Li5N (R-3m, #166) | r2SCAN meta-GGA | theoretical density: 0.83 g/cm3 | formation energy with respect to competing phases: 42 meV/atom | atomisation energy per atom: 2.37 eV/atom | electronic density of states at the Fermi level N(EF): 0.23 per eV per atom
beta-selenium(IV) oxide | r2SCAN+rVV10 | theoretical density: 4.41 g/cm3 | formation energy with respect to competing phases: -194 meV/atom | atomisation energy per atom: 3.55 eV/atom [observed: SeO2 (downeyite, P42/mbc): density = 4.161 g/cm³ (X-ray)]
GaNiO3 (Ibca, #73) | r2SCAN+U | theoretical density: 6.02 g/cm3 | formation energy with respect to competing phases: 100 meV/atom
PtGe3 (R-3m, #166) | r2SCAN meta-GGA | theoretical density: 8.46 g/cm3 | formation energy with respect to competing phases: 98 meV/atom | atomisation energy per atom: 4.49 eV/atom | electronic density of states at the Fermi level N(EF): 0.34 per eV per atom
Fe6Zn2S11 (C2, #5) | r2SCAN meta-GGA | theoretical density: 3.46 g/cm3 | formation energy with respect to competing phases: 60 meV/atom | atomisation energy per atom: 3.92 eV/atom
Tc2HfO6 (C2/m, #12) | r2SCAN meta-GGA | theoretical density: 7.68 g/cm3 | formation energy with respect to competing phases: 45 meV/atom | atomisation energy per atom: 6.33 eV/atom
MoZr2CuN4 (C2, #5) | r2SCAN meta-GGA | theoretical density: 6.69 g/cm3 | formation energy with respect to competing phases: 87 meV/atom | atomisation energy per atom: 6.14 eV/atom | electronic density of states at the Fermi level N(EF): 0.11 per eV per atom
Al3YS6 (P2, #3) | r2SCAN+rVV10 | theoretical density: 2.73 g/cm3 | formation energy with respect to competing phases: 41 meV/atom | atomisation energy per atom: 4.92 eV/atom
Rh5V3O16 (Cmmm) | r2SCAN+rVV10 | theoretical density: 6.36 g/cm3 | formation energy with respect to competing phases: 33 meV/atom | atomisation energy per atom: 5.37 eV/atom | electronic density of states at the Fermi level N(EF): 0.36 per eV per atom
Au2PtCs4 (Pnma, #62) | r2SCAN meta-GGA | theoretical density: 6.26 g/cm3 | formation energy with respect to competing phases: 42 meV/atom | atomisation energy per atom: 2.41 eV/atom | electronic density of states at the Fermi level N(EF): 0.65 per eV per atom
Cu4Mn3Si (R-3m, #166) | r2SCAN meta-GGA | theoretical density: 7.39 g/cm3 | formation energy with respect to competing phases: 132 meV/atom | atomisation energy per atom: 3.77 eV/atom | electronic density of states at the Fermi level N(EF): 0.55 per eV per atom
bismuth zirconate (Fd-3m, #227) | r2SCAN meta-GGA | theoretical density: 7.67 g/cm3 | formation energy with respect to competing phases: 75 meV/atom | atomisation energy per atom: 5.81 eV/atom
MnAlSi2 (P42/mnm) | r2SCAN meta-GGA | theoretical density: 4.12 g/cm3 | formation energy with respect to competing phases: 155 meV/atom | atomisation energy per atom: 4.12 eV/atom
AgTi2 (P-3m1, #164) | r2SCAN meta-GGA | theoretical density: 6.53 g/cm3 | atomisation energy per atom: 4.00 eV/atom | electronic density of states at the Fermi level N(EF): 0.891 per eV per atom
Fe4GeO8 (P63mc) | r2SCAN meta-GGA | theoretical density: 5.11 g/cm3 | formation energy with respect to competing phases: 85 meV/atom | atomisation energy per atom: 5.11 eV/atom
WInO4 (C2/m, #12) | r2SCAN meta-GGA | theoretical density: 8.41 g/cm3 | atomisation energy per atom: 5.68 eV/atom
In2SiSe5 (P-1, #2) | r2SCAN+rVV10 | theoretical density: 5.38 g/cm3 | formation energy with respect to competing phases: 71 meV/atom | atomisation energy per atom: 3.49 eV/atom
ordered In0.6Ga0.4Sb (C2, #5) | r2SCAN+rVV10 | theoretical density: 5.67 g/cm3 | formation energy with respect to competing phases: 5 meV/atom | atomisation energy per atom: 3.00 eV/atom
Ag4BaO3 (P-6c2, #188) | r2SCAN meta-GGA | theoretical density: 7.53 g/cm3 | formation energy with respect to competing phases: 79 meV/atom | atomisation energy per atom: 3.55 eV/atom
Mg3MnVO5 (Cm) | r2SCAN+U | theoretical density: 4.39 g/cm3 | formation energy with respect to competing phases: 36 meV/atom
Nb3Hf5 (Pmma, #51) | r2SCAN meta-GGA | theoretical density: 11.71 g/cm3 | formation energy with respect to competing phases: 36 meV/atom | atomisation energy per atom: 6.35 eV/atom | electronic density of states at the Fermi level N(EF): 0.95 per eV per atom
TiMnCaN3 (Cm, #8) | r2SCAN meta-GGA | theoretical density: 4.48 g/cm3 | formation energy with respect to competing phases: 132 meV/atom | atomisation energy per atom: 5.22 eV/atom | electronic density of states at the Fermi level N(EF): 0.26 per eV per atom
SrYO4B (Amm2, #38) | r2SCAN meta-GGA | theoretical density: 4.38 g/cm3 | atomisation energy per atom: 6.67 eV/atom
AgMg2(PO4)2 (P21/c) | r2SCAN meta-GGA | theoretical density: 3.81 g/cm3 | formation energy with respect to competing phases: 34 meV/atom | atomisation energy per atom: 5.10 eV/atom